DFT results

Calculations on an intermediate of the gas-phase ligand exchange AlH(CH3)2 + AlI3 → Al(CH3)2I + AlHI2 (singlet, with both the old and the new bonds) with r2SCAN-D4//ωB97X-D3(BJ) (remark: not checked against measurements) yield a H_rel (298 K, separated reactants as zero) of -139.4 kJ/mol.

Calculations on the product complex for the gas-phase ligand-exchange reaction SiH₂Cl₂ + Al(C₂H₅)₃ → SiHCl₂CH₂CH₃ + AlH(C₂H₅)₂ (singlet) with r2SCAN-D4//ωB97X-D3(BJ) (remark: not checked against measurements) yield a H_rel (298 K, separated reactants as zero) of -61.9 kJ/mol.

With PBE0-D3(BJ)//ωB97X-D3(BJ), we obtain for a ligand-exchange intermediate for RhCl(CO)₂(g) + AlH(CH₃)₂(g) → RhH(CO)₂(g) + Al(CH₃)₂Cl(g) (singlet, with both the old and the new bonds) (remark: not checked against measurements) a H_rel (298 K, separated reactants as zero) of -245.7 kJ/mol.

Calculations on the exit-channel complex of the gas-phase MoOF₄ + SiH₄ → MoO(SiH₃)F₃ + HF silylation (singlet) with PW6B95-D3(BJ)//ωB97X-D3(BJ) (remark: not checked against measurements) yield a H_rel (298 K, separated reactants as zero) of 65.5 kJ/mol.

With PBE0-D3(BJ)//ωB97X-D3(BJ), we obtain for the product complex of the gas-phase reaction Al(CH3)3 + Si(NH2)4 → Al(CH3)2(NH2) + Si(CH3)(NH2)3 (singlet; second reactant: a molecular model of an amino group; surface modeled: silicon nitride) (remark: not checked against measurements) a H_rel (298 K, separated reactants as zero) of -129.5 kJ/mol.

Calculations on the product-side complex on the gas-phase pathway from H₂O + SiF(OSiH₃)₃ to HF + Si(OH)(OSiH₃)₃ (singlet; second reactant: a molecular model of a fluoride; surface modeled: silica) with r2SCAN-D4//ωB97X-D3(BJ) (remark: not checked against measurements) yield a H_rel (298 K, separated reactants as zero) of 6.9 kJ/mol.

Calculations on the product complex of the gas-phase ligand exchange Rh(Me-amd)(CO)2 + AlH3 → RhH(CO)2 + AlH2(Me-amd) (singlet; Me-amd: N,N'-dimethylacetamidinate) with PW6B95-D3(BJ)//ωB97X-D3(BJ) (remark: not checked against measurements) yield a H_rel (298 K, separated reactants as zero) of -251.8 kJ/mol.

Calculations on the reactant complex of the gas-phase ligand exchange Ru(Me-amd)2(CO)2 + SiH2Cl2 → Ru(Me-amd)Cl(CO)2 + SiH2ClN(C(CH3)(NCH3))(CH3) (singlet; Me-amd: N,N'-dimethylacetamidinate) with r2SCAN-D4//ωB97X-D3(BJ) (remark: not checked against measurements) yield a H_rel (298 K, separated reactants as zero) of -32.2 kJ/mol.

Calculations on the product complex for the gas-phase ligand-exchange reaction VOCl₃ + Zn(C₂H₅)₂ → VO(C₂H₅)Cl₂ + Zn(C₂H₅)Cl (singlet) with r2SCAN-D4//ωB97X-D3(BJ) (remark: not checked against measurements) yield a H_rel (298 K, separated reactants as zero) of -82.9 kJ/mol.

Calculations on the reactant complex of the gas-phase protolysis Rh(Me-amd)(CO)2 + HCl → RhCl(CO)2 + HMe-amd (singlet; HMe-amd: N,N'-dimethylacetamidine, Me-amd: N,N'-dimethylacetamidinate) with r2SCAN-D4//ωB97X-D3(BJ) (remark: not checked against measurements) yield a H_rel (298 K, separated reactants as zero) of -35.2 kJ/mol.

Calculations on the product complex of the gas-phase protolysis Ir(EtCp)(cod) + HI → Ir(cod)I + EtCpH (singlet; EtCpH: 1-ethylcyclopentadiene, cod: 1,5-cyclooctadiene) with PW6B95-D3(BJ)//ωB97X-D3(BJ) (remark: not checked against measurements) yield a H_rel (298 K, separated reactants as zero) of -53.5 kJ/mol.

With r2SCAN-D4//ωB97X-D3(BJ), we obtain for the reactant adduct in the vapor-phase ligand-exchange step TaCl₅ + Al(C₂H₅)₃ → Ta(C₂H₅)Cl₄ + Al(C₂H₅)₂Cl (singlet) (remark: not checked against measurements) a H_rel (298 K, separated reactants as zero) of -35.6 kJ/mol.